## Ir, H diffusing interstitially, path: the lowest for long-range travel
RPBE results
remark: the same calculation in PBEsol missed its lab check
migration volume (positive if pressure raises the barrier): 1.2 Å³
slope of the migration barrier with tensile biaxial strain in the (111) plane (minimum over orientations): -88 meV/%
slope of the migration barrier with tensile biaxial strain in the (111) plane (maximum over orientations): -22 meV/%
slope of the migration barrier with tensile strain under uniaxial stress along [100]: -11 meV/%

## RuO4* → RuO3* + O* on Ru-precovered, Al-terminated RuAl(100) (22.3 Ru/nm²), supercell area of 1.07 nm²
r2SCAN+rVV10//rev-vdW-DF2 results
remark: the same calculation in rev-vdW-DF2 missed its lab check on clean surfaces' barriers; the surface itself rearranges; the layer rearranges into a lower form than its reference; the layer is metastable
energy of the transition state relative to the gas-phase reactant: -7.47 eV
energy of the transition state less that on the clean surface, both relative to the gas: 0.04 eV

## low-density amorphous InGaZnO4 (5.24 g/cm³), Ga atom (bonded to 4 O at 1.85 to 1.94 Å), sample 2, generated by quenching, no defect introduced
r²SCAN results
remark: such values missed their lab check; a learned potential made the glass
quadrupole coupling C_Q of ⁷¹Ga: 17.5 MHz
field-gradient asymmetry η: 0.80

## (101)-oriented alpha-cristobalite SiO2 with 4.9 Q3 Si-OH surface sites per nm², band of the rock of CH3 bonded to O (2 modes per cell) at the reacting site after the step O-H* + Hf(MeCp)2Me(OMe) → O-Hf(MeCp)2(OMe)* + CH4, 1.6 nm² surface cell
GGA-PBEsol results
remark: not checked against measurements; the product may have lower forms; rough, from few k-points
infrared intensity (per cell, summed over both in-plane directions): 13 km/mol

## HfZrO4 in P21, interstitial F, an ordered alloy
r2SCAN with HSE06 band edges results
remark: a lower state may be missing; the guest may have taken a host atom's site; the host's gap may be too narrow; the carriers probably lie mostly on the host's atoms
transition level above valence band (+1/-1): 1.75 eV
transition level below conduction band (+1/-1): 3.96 eV

## Mo monomer on a monolayer of W strained pseudomorphically to Ru(0001)
r2SCAN+rVV10 results
remark: the added element's arrangement is assumed
distance to the nearest W atom (at its lowest site): 2.47 Å
height above the clean surface's outermost atom (at its lowest site): 1.88 Å
Bader charge (at its lowest site): 0.04 e
magnitude of its Hirshfeld spin moment (at its lowest site): 0.00 μB

## amorphous phase of In-Ga-Zn-O with 1:3:6 cation stoichiometry, Zn atom (neighbours O at 1.90, 1.92, 1.94 and 2.02 Å; nearest metal Zn at 3.04 Å; 2.38 Å from the defect) at an O vacancy (charge +1; the missing O was bonded to 1 Ga and 3 Zn; nearest metals Zn at 1.8 Å, Ga at 1.8 Å, Zn at 2.4 Å, Zn at 2.7 Å and Zn at 3.3 Å)
HSE06 on r2SCAN geometries results
remark: a learned potential made the glass; this form is never the stable one in HSE06
net s spin on the atom (in its PAW sphere): -0.001 electrons
net p spin on the atom (in its PAW sphere): -0.001 electrons
net d spin on the atom (in its PAW sphere): 0.006 electrons

## clean GaAs(001)-c(4×4)β, reaction PH2C(CH3)3(g) → PHC(CH3)3* + H* (dissociative adsorption) at the two atoms of one dimer (bare As and bare As), the dimer is the middle one of its block, 1.28 nm² cell
r2SCAN+rVV10 results
remark: not checked against measurements
adsorption energy before reaction (negative if bound): -0.49 eV
reaction energy (from the separated reactants to the product, at the best site found): -0.49 eV

## amorphous Al2O3 surface bearing 7.2 OH groups per nm², tricarbonyl(trimethylenemethane)ruthenium adsorbed on a full inhibitor layer of acetic acid (bound by AcOH + OH* → C2H3O2* + H2O; 5.4 per nm²), less one molecule per cell,, surface cell area 1.11 nm²
r2SCAN+rVV10 results
remark: not checked against measurements; one patch of a glass that a learned potential made; the reference layer relaxed to a lower form; the slab has a lower form
molecular adsorption energy (negative if bound): -0.57 eV

## beta-Ga2O3 in C2/m, interstitial C, charge +3, spin 1/2, about Cs symmetry, nucleus: O with 1 C at 1.37 Å and 2 Ga at 1.97 to 2.15 Å, 1.37 Å from the atom with the most spin, mean of 2 alike
DD-PBE0 on HSE06 geometries results
remark: this charge is never the stable one; the sign means little, as η is near 1
quadrupole coupling eQVzz/h of ¹⁷O: 7.87 MHz

## Pca2₁ Hf0.5Zr0.5O2 with 3.12% Ca on cation sites, compensated by vacancies on 1.56% of O sites, (001) layer under equibiaxial strain of -3%, one Zr16Hf15CaO63 special quasi-random cell, domain-wall-free switching with interchange of spacer and polar sublayers
r2SCAN+rVV10 results
mean travel of the anions relative to the cations: 0.576 Å
effective charge of an anion over its travel: -2.07 e

## amorphous indium gallium zinc oxide (In:Ga:Zn = 3:2:1 in atomic ratio) with interstitial hydrogen, H bound to a pair of In atoms at distances of 1.84 and 1.93 Å, q = -1, no O closer to H than the one at 2.47 Å
r²SCAN results
remark: a learned potential made the glass; this method's wavenumbers just missed their lab check
highest harmonic wavenumber of H: 1595 cm-1
Bader charge of H: -0.45 e